Simulation summary

Formula & Space group & Method & Density of states within about 0.2 eV of the Fermi level [states/eV per atom] \\
\hline
Ni$_{2}$Ta & #227 & DFT-LDA & 1.391 \\